## amorphous SiO2 structure of typical density obtained via bond-switching moves, one CH4 molecule, at one supercell's bottleneck, ringed by 7 Si and 7 O atoms and centred 2.23 Å from the nearest atom of the empty host, with a closest H–O contact of 1.95 Å
transition-state theory on r2SCAN+rVV10 results
remark: not checked against measurements; the glass is a bond-switching model; uncertain by an order of magnitude or more; a real film may be far more permeable
log10 P at 25 °C for that cell (dilute-gas permeability P in mol/(m·s·Pa)): -40.0
log10 P at 200 °C for that cell (dilute-gas permeability P in mol/(m·s·Pa)): -30.9
log10 P at 400 °C for that cell (dilute-gas permeability P in mol/(m·s·Pa)): -26.2
log10 P at 900 °C for that cell (dilute-gas permeability P in mol/(m·s·Pa)): -21.4